formula	theory	shortest Nb-N distance (centre to ligand) [Å]	longest Nb-N distance (centre to ligand) [Å]	intrinsic atomic orbital charge on the central Nb [e]	Bader charge on the central Nb [e]
gaseous Nb(NMe2)5	PBE0-D3(BJ)	1.984	2.040	1.49	2.52